Calculated properties

Compound  Symmetry  Case  Theory  Remark  Result
Zn_2 cluster on monolayer MoTe2  -  unreacted on the surface  DFT-PBEsol  the same calculation in r2SCAN+rVV10 missed its lab check  energy change on going from the flat-lying to the heaped or upright form 0.24 eV
reaction H2O* + O* → 2 OH* on Si-terminated Mo3Si(110) precovered with 11.8 O per nm²  -  supercell area of 1.35 nm²  rev-vdW-DF2  this method missed its lab check on clean surfaces' barriers; the surface itself rearranges; an adsorbed state may be short-lived; the layer has a lower arrangement that the search missed; the layer rearranges into a higher form than its reference, and a lower one may exist; a lower minimum lies just before the saddle; the top lies below the separated reactants or products  activation energy relative to the separately adsorbed reactants -0.09 eV
AlN(10-10), with one OH on each top Al and one H on each top N  -  band of the antisymmetric Al-N stretch of NH bonded to three Al (2 modes per cell) at the reacting site before the step O-H* + MoO2Cl2 → O-MoO2Cl* + HCl, 0.9 nm² cell  rev-vdW-DF2  not checked against measurements; less sure, as it couples to atoms that were held  per-cell infrared absorption intensity for light polarized normal to the surface 1.7 km/mol
separation of the isolated, weakly bound cluster anion GeCl2(CO)⁻ into GeCl(CO) and Cl⁻  -  -  ωB97M-V//ωB97X-D3(BJ)  not checked against measurements  D(0 K) 1.68 eV
CO on β-Si3N4(10-10) with surface coverages of 4.5 NH2/nm² and 4.5 NH/nm²  -  non-dissociative adsorption, θ = 0.76 nm⁻²  r²SCAN+rVV10  -  substrate deformation energy E_def,sub 0.01 eV; deformation energy of the adsorbate 0.00 eV; adsorbate-slab interaction energy, excluding deformation energies -0.21 eV; adsorption energy contribution from nonlocal vdW correlation -0.12 eV; adsorption-induced change in zero-point energy 0.02 eV; top harmonic vibrational wavenumber of the adsorbate 2178 cm^-1
monoclinic ZrO2  -  tantalum substitutional on zirconium complexed with a scandium substitutional on zirconium, most stable configuration of each charge state  DD-r²SCAN  the supercell may bias an open shell's anisotropy; not checked against measurements  slope of defect formation energy vs. (001) biaxial tensile strain, charge state +1, Fermi level at VBM 92 meV/%; dE_f/dε (uniaxial stress ∥ [100], tensile ε > 0, q = +1, EF = E_VBM) 51 meV/%
layered hexagonal (held flat) AlN with Mg on 6.25% of the cation sites and Mo on 2.08% of the cation sites  -  stress-free, one quasi-random Al44Mg3MoN48 cell  HSE06 on r²SCAN+rVV10 geometries  not checked against measurements  relative energy with respect to the wurtzite phase 171.3 meV per formula unit
bare β-Ga2O3(010)  -  ordered monolayer of the sulfonic acid C18H38O3S (R-SO3H → RSO3* + H*, R = octadecyl, H* on a surface anion)  r²SCAN+rVV10 on rev-vdW-DF2 geometries  not checked against measurements; the uncoated surface has a lower, rebuilt form; a small difference, which magnifies errors  ΔE per added molecule (1.46 → 2.91 molecules/nm², ΔE < 0 favorable) -4.2 eV; ΔE per added molecule (2.91 → 4.37 molecules/nm², ΔE < 0 favorable) -4.1 eV
α-quartz SiO2  P3_221  zirconium substitutional on silicon complexed with a nitrogen substitutional on oxygen, q = +2, S = 1/2, approximately C1 symmetry  r²SCAN on HSE06 geometries  -  sum of N atomic spin populations 0.60 electrons; sum of O atomic spin populations 0.38 electrons; sum of Si atomic spin populations 0.01 electrons; sum of Zr atomic spin populations 0.00 electrons
CH2NH* → CH2N* + H* on the Al-terminated Ni2Al3(10-11) surface  -  -  RPBE//rev-vdW-DF2  not checked against measurements  reaction energy relative to isolated adsorbed species, without coadsorbate interactions 0.08 eV
Rh(100) + 3.5 I/nm² (adsorbed on the bare surface)  -  reaction HI(g) → I(surface) + 1/2 H2(g), 1.15 nm² supercell  RPBE//r²SCAN+rVV10  r2SCAN+rVV10 missed its lab check; r2SCAN+rVV10's magnetism here may be an artefact  ΔEr averaged over coverage from 0 to this value -1.92 eV
SiHBr* → SiBr* + H* on Si-terminated HfSi(210) (b < c < a)  -  -  r²SCAN+rVV10//rev-vdW-DF2  not checked against measurements  reaction energy relative to isolated adsorbed species, without coadsorbate interactions 0.25 eV
m-HfO2(010) clad between Pt(111) electrode layers  -  O atom (bonded to 3 Hf at 2.02 to 2.22 Å; 2.6 Å from the defect's centre; 3.7 Å into the monoclinic HfO2(010) from the electrode's outer plane) at interstitial O (1.9 Å into the monoclinic HfO2(010) from the electrode's outer plane) in a stack  r²SCAN ΔSCF  atoms' shifts narrowly missed their lab check; one small model of the interface  ΔEB(O 1s) relative to the same atom in the defect-free system -0.32 eV
amorphous In-Ga-O with In:Ga = 1:1  -  O atom (bonded to 2 In and 1 Ga at 1.86 to 2.11 Å), quenched, defect-free, sample ID 6  DFT-r2SCAN  such values missed their lab check; a learned potential made the glass  ¹⁷O quadrupolar coupling constant C_Q 4.49 MHz; EFG tensor asymmetry 0.81
SrTiO3 (perovskite, 8 f.u. cell, 2 Na in place of Sr, 2 Ta in place of Ti)  -  Cm (No. 8), single SQS cell at zero stress, a ≤ b ≤ c in the pseudocubic setting  r²SCAN+rVV10  this method missed its lab check; the cell is polar, so this may be a frozen ferroelectric's response; its force constants are noisier than usual; omits the quantum motion that keeps real SrTiO3 non-polar  soft-mode frequency ωs in the a direction 149 cm^-1; b-axis soft-mode frequency 146 cm^-1; c-axis soft-mode frequency 146 cm^-1; soft-mode dielectric strength normalised to the sum over all polar phonons (E ∥ a) 0.19; soft-mode fraction of the ionic dielectric tensor component ε_ion,bb 0.31; proportion of the ionic dielectric response along c arising from the soft phonon 0.31
4H-SiC  P63mc  Sc on Si's site next to vanadium (V, which isn't a vacancy) on Si's site, 4H polytype, charge -1, spin 1/2, on the quasi-cubic site of Si and the quasi-cubic site of Si, about C1 symmetry, nucleus: Si with 4 C at 1.82 to 1.89 Å, 3.14 Å from the atom with the most spin  DD-PBE0 on HSE06 geometries  the isotropic part lacks core polarization  isotropic ²⁹Si hyperfine parameter A_iso -32.8 MHz; silicon-29 dipolar hyperfine coupling constant (A∥ − A_iso)/2 -2.15 MHz